Simulation summary

We ran transition-state theory on rev-vdW-DF2//r²SCAN+rVV10 (no better than guessing on published processes) on the initial uptake of bis(ethylbenzene)molybdenum after the inhibitor acetylacetone (enol) (100 Pa; a full layer wherever it stays) on uncovered Mo(110) vs. NH2/NH-terminated amorphous Si3N4 (4.3 and 4.3 per nm² respectively) (p_precursor = 10 Pa) (remark: this method missed its lab check on sticking probabilities; first steps on ideal surfaces, not a film's selectivity; one patch of a glass that a learned potential made; the slab has a lower form; this approach missed its lab check on selectivity; uptake on Mo(110) is rough; uptake on Si3N4 is rough) and found that its log10 of the relative uptake rate on Mo(110) versus Si3N4 at 150 °C is -3.2, its log10 of the relative uptake rate on Mo(110) versus Si3N4 at 250 °C is -1.7 and its log10 of the relative uptake rate on Mo(110) versus Si3N4 at 350 °C is -0.8.